First-principles data

We ran RPBE on H occupying an interstitial site at the (011) twin boundary of C54-structured TiSi2 (0.88 solute atoms per square nanometre, a-axis shortest, c-axis longest) (remark: not checked against measurements) and found that its segregation energy from the same sort of site in bulk TiSi2 (negative if bound) (most stable site) is -0.44 eV.